Compound, Space group, System, Method, Remark, Result
Al₂WHf₃C₂, #156, "neutral W self-interstitial, 32 atoms/cell", DFT (r2SCAN), -, D(E) averaged from about 0.4 eV below to about 0.4 eV above E_F 0.392 states/eV per atom
Ga4Se3S, Cm, "sheet, 1 layer", HSE06@PBE, doubtful, electron affinity (EA) 3.36 eV